Task: estimate the DFT (r2SCAN) result for AlGaN2 in R3m, #160 (+1% uniaxial deformation along [11-20], cell otherwise fixed).
Answer: mean distance to the nearest neighbour 1.905 Å, shortest distance from N to its first shell of neighbours 1.886 Å and longest distance from N to its first shell of neighbours 1.965 Å